Computed values

r2SCAN gives Mg2Ir3P (R-3m) a mean Bader charge (Mg) of 1.64 e, a mean Bader charge (Ir) of -1.06 e and a mean Bader charge (P) of -0.10 e.
r2SCAN gives Sc3RuRh2 (P4/mmm) a mean Bader charge (Sc) of 1.54 e, a mean Bader charge (Ru) of -1.58 e and a mean Bader charge (Rh) of -1.52 e.